First-principles data

Compound	Symmetry	System	Functional	Result
NbW$_2$Al	P4/mmm, No. 123	-	r2SCAN	formation energy from the elements 0.1 eV atom⁻¹
NiCuSn4	P4/mmm	-	PBEsol	computed energy band gap 0.0 eV
ZrTiNi2Pd2	Cmm2	2 + 2 superlattice	PBEsol	density of electronic states g(E) within roughly 0.4 eV on either side of the Fermi level 0.743 states/eV per atom
Zr$_2$TiSnS$_2$Se$_6$	Cm, No. 8	1 + 1 superlattice	BEEF-vdW	computed energy band gap 0.0 eV
Ag$_2$ScInS$_4$	P222$_1$, No. 17	2 + 2 superlattice	HSE06	formation energy from the elements -0.9 eV atom⁻¹
ordered Zr$_{0.5}$Ti$_{0.5}$Ge$_2$	F222, No. 22	1 + 1 superlattice	r2SCAN	computed energy band gap 0.0 eV
Sc3TiNi2	P4/mmm	-	r2SCAN+SOC	computed energy band gap 0.0 eV
Ca$_2$ZrSiO$_6$	P4/mmm, No. 123	1 + 1 superlattice	vdW-DF3-opt1	bulk modulus B$_0$ 180 GPa
TiNbFe3Pt3	Pmm2	1 + 1 superlattice	PBEsol	mass density 13.69 g/cm³; average nearest-neighbor distance 2.614 Å; length of lattice vector a 3.785 Å; unit-cell parameter b 3.829 Å; lattice constant c 7.481 Å; mean nearest-neighbour (NN) distance of niobium for a coordination number of 12 2.683 Å
BaLaLuO2	P4/mmm	1 + 1 superlattice	r2SCAN	formation energy from the elements -2.5 eV atom⁻¹
Ta$_8$MnFeP$_2$	P422, No. 89	1 + 1 superlattice	PBEsol	density of electronic states g(E) within roughly 0.4 eV on either side of the Fermi level 0.885 states/eV per atom; DOS spin polarization near E$_F$ -4.15 %; largest local magnetic moment (spin contribution) 0.622 μ_B
ordered Mg$_{0.5}$Zn$_{0.5}$S	P3m1, No. 156	2 + 2 superlattice	HSE06	Debye temperature from elastic constants 353.0 K
V$_2$Rh	C2/m, No. 12	-	r2SCAN	cell volume per atom 13 Å³ per atom
HfTiS4	P-3m1	3 + 3 superlattice	HSE06+D3	computed energy band gap 1.1 eV
Po2Bi2S	-	sheet	HSE06+D3	CBM depth below vacuum 4.2 eV
ordered Pd$_2$AgZn$_{0.5}$Hg$_{0.5}$	Pmmm, No. 47	3 + 3 superlattice	SOGGA11	cell volume per atom 17 Å³ per atom
YLuTa$_2$N$_4$	P$\bar{3}$m1, No. 164	3 + 3 superlattice	PBEsol	density of electronic states g(E) within roughly 0.4 eV on either side of the Fermi level 0.047 states/eV per atom
MnCo$_3$Ga$_2$	Cmmm, No. 65	-	LDA (VWN)	computed energy band gap 0.0 eV
Cu3AsSe2S2	Cmm2	1 + 1 superlattice	HSE06	density of electronic states g(E) within roughly 0.4 eV on either side of the Fermi level 0.195 states/eV per atom
FePd2Ag	P4/mmm	-	EAM (force field)	cell volume per atom 15 Å³ per atom
Ba$_2$SrMgSe$_2$S$_2$	Pm, No. 6	1 + 1 superlattice	GLLB-SC	electron effective mass m* 0.46 m0
Ba$_2$Ag$_2$In	Immm, No. 71	-	r2SCAN	cell volume per atom 32 Å³ per atom
TiSnSe$_2$S$_2$	Cm, No. 8	1 + 1 superlattice	HSE06+D3(BJ)	density of electronic states g(E) within roughly 0.4 eV on either side of the Fermi level 0.120 states/eV per atom
Mg$_2$Zn$_2$Cd$_2$S$_4$TeSe	Cm, No. 8	2 + 2 superlattice	PBEsol	formation energy from the elements -0.8 eV atom⁻¹